{"formula": "step in which adsorbed CH3NC(CH3)NC and adsorbed O react to give adsorbed CH2NC(CH3)NC and adsorbed OH on Ni(111)", "xc": "RPBE//rev-vdW-DF2", "reaction barrier referenced to the separately adsorbed reactants [eV]": 1.32}
{"formula": "step H2O* + I* → HI* + OH* on the Si-terminated (112) facet of the tetragonal phase of MoSi2", "xc": "harmonic transition-state theory on rev-vdW-DF2", "remark": "this method missed its lab check on barriers", "lg(kf/s⁻¹) at 200 °C, site-normalised, unit coverages": 9.9, "lg(kf/s⁻¹) at 300 °C, site-normalised, unit coverages": 10.3, "lg(kf/s⁻¹) at 400 °C, site-normalised, unit coverages": 10.5, "log10(k_rev/s⁻¹) at 300 °C, per site at unit coverages": 12.2}
{"formula": "outward diffusion of N at the Ru(0001) surface", "case": "the most weakly bound atom of an adsorbed layer of 5.2 N atoms/nm² (3 per cell), with the others left on the surface, from its most stable site 2.15 to 4.3 Å deep to that up to 2.15 Å deep", "xc": "r2SCAN+rVV10 on rescaled rev-vdW-DF2 geometries", "remark": "not checked against measurements", "overall activation energy (no ZPE) [eV]": 1.38}
{"formula": "molecular H2 interstitial defect in amorphous GaZnO (Ga/Zn = 1/2)", "case": "averaged over void-adjacent sites", "xc": "DD-PBE0 + transition-state theory with r2SCAN prefactors", "remark": "a learned potential made the glass; not checked against measurements", "lg of the lowest-barrier H2 → metal–H + hydroxyl rate in s⁻¹, 0 charge state, 100 °C": 5.7, "lg of the lowest-barrier H2 → metal–H + hydroxyl rate in s⁻¹, 0 charge state, 250 °C": 7.4, "lg of the lowest-barrier H2 → metal–H + hydroxyl rate in s⁻¹, 0 charge state, 400 °C": 8.3}
{"formula": "wet-etch step in which aqueous HF2⁻ breaks the Ge-O bond of the SiGe oxide model GeF3-OSiH3", "case": "associative attack at 1 molar etchant, with 3 more water molecules included explicitly", "xc": "LC-ωPBE-D3(BJ)/SMD//B3LYP-D4", "remark": "this method missed its lab check; the change with temperature is unreliable", "log10(k_Eyring/s⁻¹) per bond at 80 °C with 1 mol/L etchant": 5.7}
{"formula": "4H-SiC (11-20) surface with the remaining sites H-covered", "case": "reaction CH3* + H* → CH4(g) (recombinative desorption) at two bonded surface atoms (Si-CH3 and C-H), surface cell area 1.07 nm²", "xc": "HSE06-D3(BJ)//r2SCAN+rVV10", "remark": "r2SCAN+rVV10 missed its lab check on barriers", "activation energy barrier (Ea) [eV]": 3.49, "ΔE‡_rev (adsorbed products) [eV]": 0.87}
{"formula": "splitting of adsorbed CH into C and H adatoms on Al/Co-terminated CoAl(110)", "xc": "harmonic transition-state theory on rev-vdW-DF2", "remark": "this method missed its lab check on barriers", "lg(k_fwd/s⁻¹) at 200 °C": 4.3, "lg(k_fwd/s⁻¹) at 300 °C": 5.9, "lg(k_fwd/s⁻¹) at 400 °C": 6.9}
{"formula": "monoclinic HfO2", "sg": "P21/c", "case": "(C_O–Cu_i) defect complex, most stable configuration of each charge state", "xc": "DD-r2SCAN", "remark": "the supercell may bias an open shell's anisotropy; not checked against measurements", "formation energy sensitivity to equibiaxial tensile strain in the (001) plane for the defect with charge 0, ∂E_form/∂ε [meV/%]": -171, "slope of defect formation energy vs. axial tensile strain, uniaxial stress in the [100] direction, q = 0 [meV/%]": -67}